PBE run on ordered AlAs0.5Sb0.5 (P-4m2, tetragonal) finished: atomic volume = 26.8 Å^3/atom